Computed values

r²SCAN+rVV10 gives C6H24B2CrN2 (C2/c) an electron mass 9° off the a-axis of 4.9 m_0, a m_e* along b of 15 m_0 and an electron effective mass at 9° from c* of 22 m_0.